* triclinic Ca4HfN4 (space group P-1, no. 2): r²SCAN volumetric mass density 4.35 g/cm^3, energy above the convex hull of competing phases -10 meV atom⁻¹, energy of cohesion 5.13 eV per atom
* tetragonal Zn2AsBr (space group I-42d, no. 122): r²SCAN+rVV10 volumetric mass density 4.85 g/cm^3, energy above the convex hull of competing phases 17 meV atom⁻¹, energy of cohesion 2.46 eV per atom
* trigonal ordered BaHf0.5Ti0.5S3 (space group P3m1, no. 156): r²SCAN+rVV10 volumetric mass density 4.81 g/cm^3, energy above the convex hull of competing phases 40 meV atom⁻¹, energy of cohesion 5.48 eV per atom
* tetragonal TiGeTe (space group P4/nmm, no. 129): r²SCAN volumetric mass density 6.32 g/cm^3, energy above the convex hull of competing phases 14 meV atom⁻¹, energy of cohesion 4.23 eV per atom, D(E_F) 0.30 per eV per atom
* SrCaLa2Sb2Te2 (space group I4/mmm): r²SCAN volumetric mass density 5.32 g/cm^3, energy above the convex hull of competing phases 42 meV atom⁻¹, energy of cohesion 4.39 eV per atom
* hexagonal CaZn3Al2 (space group P6/mmm, no. 191): r²SCAN volumetric mass density 4.45 g/cm^3, energy of cohesion 2.52 eV per atom, D(E_F) 0.308 per eV per atom
* tetragonal vanadium disilicide (VSi2) (space group I4/mmm, no. 139): r²SCAN volumetric mass density 4.72 g/cm^3, energy of cohesion 5.05 eV per atom, D(E_F) 0.378 per eV per atom; vs lab value: VSi2 (C40, P6222): density = 4.63 g/cm³
* CoNi2 (space group P63/mmc): r²SCAN volumetric mass density 9.22 g/cm^3, energy above the convex hull of competing phases 24 meV atom⁻¹, energy of cohesion 4.67 eV per atom, D(E_F) 1.16 per eV per atom
* hexagonal HfBe2 (space group P6/mmm, no. 191): r²SCAN+rVV10 volumetric mass density 8.37 g/cm^3, energy of cohesion 5.01 eV per atom, D(E_F) 0.491 per eV per atom; vs lab value: density = 8.322 g/cm³ (X-ray density)
* La18OTe35 (space group Pm): r²SCAN volumetric mass density 6.64 g/cm^3, energy above the convex hull of competing phases 49 meV atom⁻¹, energy of cohesion 4.47 eV per atom, D(E_F) 0.16 per eV per atom
* rhombohedral KNbSe2 (space group R3m, no. 160): r²SCAN+rVV10 volumetric mass density 5.34 g/cm^3, energy above the convex hull of competing phases 8 meV atom⁻¹, energy of cohesion 4.47 eV per atom
* trigonal YTiNb26V26C54 (space group P-3m1, no. 164): GGA-PBEsol volumetric mass density 6.97 g/cm^3, energy above the convex hull of competing phases 97 meV atom⁻¹, D(E_F) 0.46 per eV per atom